Simulation summary

* ZrNiAl-type SnPtLa: r2SCAN bulk elastic modulus 101 GPa
* CaFeO2 (space group P-421m): r²SCAN+U bulk elastic modulus 113 GPa
* tetragonal Ca₅Ge₃ (space group I4/mcm): r2SCAN bulk elastic modulus 42 GPa
* tetragonal Ni₉Mn₂Nb (space group P4/mmm): r2SCAN bulk elastic modulus 199 GPa
* tetragonal Ir₃Co (space group I4/mmm): PBEsol bulk elastic modulus 334 GPa
* rhombohedral TlBS₂ (space group R-3m): r²SCAN+rVV10 bulk elastic modulus 29 GPa
* HfCr2 (space group Fd-3m): r²SCAN+rVV10 bulk elastic modulus 206 GPa
* CdGeO3 ilmenite (space group R-3): r2SCAN bulk elastic modulus 176 GPa
* Cd3Mn2Te5 (space group I-4m2): r2SCAN bulk elastic modulus 40 GPa
* orthorhombic In₂PbO₅ (space group Cmcm): r2SCAN bulk elastic modulus 140 GPa
* rhombohedral InTeS₂ (space group R-3m): r2SCAN bulk elastic modulus 62 GPa
* rhombohedral CaNiC₂O₆ (space group R-3): r²SCAN+U bulk elastic modulus 109 GPa
* rhombohedral ScAuSe₂ (space group R-3m): r2SCAN bulk elastic modulus 58 GPa
* trigonal AlTiHf (space group P-3m1): r2SCAN bulk elastic modulus 113 GPa
* monoclinic TiBa₂OF₆ (space group C2/m): r²SCAN+U+rVV10 bulk elastic modulus 62 GPa
* KDySe4 (space group P4/nbm): r²SCAN+rVV10 bulk elastic modulus 41 GPa